DFT results

r2SCAN meta-GGA predicts that the 12 O atoms (those within 4 Å of the defect) at an O vacancy (charge 0; the missing O was bonded to 1 In, 1 Ga and 1 Zn; nearest metals In at 1.4 Å, Ga at 1.6 Å, Zn at 2.3 Å, Zn at 2.8 Å and Zn at 3.0 Å) in amorphous-phase InGaZnO4 (remark: not checked against measurements; a learned potential made the glass) has a mean initial-state O 1s binding-energy shift (relative to the same atoms without the defect) of 0.11 eV.
r2SCAN meta-GGA gives the 11 O atoms (those within 4 Å of the defect) at an O vacancy (charge 0; the missing O was bonded to 2 In and 1 Zn; nearest metals In at 1.7 Å, Zn at 2.0 Å, In at 2.2 Å, In at 3.1 Å and Zn at 3.8 Å) in amorphous In-Zn oxide (In:Zn = 1:1) (remark: not checked against measurements; a learned potential made the glass) a mean initial-state O 1s binding-energy shift (relative to the same atoms without the defect) of 0.02 eV.